DFT results

We ran DFT-LDA on the (11-20) surface of Ag3Cu2Al3 (P3m1) (5.7 Å film) and found that its work function is 4.29 eV.
We ran HSE06 hybrid DFT on the (10-10) surface of rhombohedral CaIr2RhAl4 intermetallic (R-3m) (t_film = 3.6 Å) and found that its work function is 3.88 eV.
When the (110) surface of tetragonal PtNi2CuAl4 intermetallic (P4mm) (t_film = 10.3 Å) is calculated with HSE03, the work function is 4.80 eV.
We ran MS-PBEl on a (010) thin film of SrLa5Ag6 intermetallic (approx. thickness: 8 Å, orientation: {110} (parent cubic basis), substitution: Au for outermost Ag) and found that its work function is 2.68 eV.
We ran DFT (PBEsol) on the (010) surface of orthorhombic Ti3MoGa2 intermetallic (Cmmm) (t_film = 12.9 Å) and found that its work function is 4.36 eV.
We ran DFT (PBEsol) on the (110) surface of tetragonal Ba5Ag intermetallic (P4/mmm) (t_film = 5.9 Å) and found that its work function is 2.33 eV.
We ran TM on monoclinic Cs2NbBr2I4(110) (C2/m) (t_film = 13.6 Å) and found that its work function is 3.73 eV.
We ran DFT (PBEsol) on the (100) surface of monoclinic MgSn2 intermetallic (C2/m) (t_film = 9.5 Å) and found that its work function is 4.26 eV.
When the (110) surface of orthorhombic Zr2Pt3Si4 (zirconium platinum silicide) (Cmce) (t_film = 5.1 Å) is calculated with r2SCAN meta-GGA, the work function is 4.54 eV.
When a (001) film of Pt2SnBi (about 15 Å thick ({10-10} on the underlying hexagonal axes), with P for the outermost Bi) is calculated with r2SCAN meta-GGA, the work function is 5.40 eV.
When monoclinic Li2HgHF6(100) (C2/m) (t_film = 8.4 Å) is calculated with r2SCAN meta-GGA, the work function is 7.92 eV.
We ran DFT-LDA on the (100) surface of tetragonal RhPd3 intermetallic (I4/mmm) (t_film = 5.8 Å) (remark: doubtful) and found that its work function is 5.35 eV.
We ran DFT (PBEsol) on the (010) surface of orthorhombic Ca3Zn intermetallic (Pnma) (t_film = 14.9 Å) and found that its work function is 2.67 eV.
When the (010) surface of monoclinic Mg6InGa5 intermetallic (C2/m) (t_film = 19.3 Å) is calculated with DFT (PBEsol), the work function is 3.82 eV.
We ran r²SCAN+D3(BJ) on the (001) surface of orthorhombic Sc2ZrN3 (scandium zirconium nitride) (Immm) (t_film = 4.8 Å) and found that its work function is 2.25 eV.
When the (110) surface of tetragonal VPtGa intermetallic (I4mm) (t_film = 7.8 Å) is calculated with r2SCAN meta-GGA, the work function is 4.50 eV.
When the (010) surface of MgZn6Ga2 (Immm) (7.4 Å film) is calculated with HSE06 hybrid DFT, the work function is 4.25 eV.
When the (110) surface of tetragonal HfZr2Zn3 intermetallic (P4/mmm) (t_film = 7.0 Å) is calculated with r2SCAN meta-GGA, the work function is 4.26 eV.
When the (100) surface of monoclinic ScPd6Ga2 intermetallic (C2/m) (t_film = 7.6 Å) is calculated with r2SCAN meta-GGA, the work function is 4.76 eV.
We ran HSEsol on the (11-20) surface of rhombohedral CaAu2Al intermetallic (R-3m) (t_film = 4.5 Å) and found that its work function is 3.12 eV.
We ran optB88-vdW on monoclinic Pd8As2P(100) (C2/m) (t_film = 13.5 Å) and found that its work function is 4.73 eV.
When a (11-20) film of CaCu2Al (about 10 Å thick, with Ga for the outermost Al) is calculated with r2SCAN meta-GGA, the work function is 3.80 eV.
When a sheet of HfTa2Te6 (C2/m) (1 layer) is calculated with optPBE-vdW, the work function is 4.78 eV.
When the (010) surface of monoclinic Na2US3 (sodium uranium sulfide) (C2/m) (t_film = 17.8 Å) is calculated with DFT (PBEsol), the work function is 3.48 eV.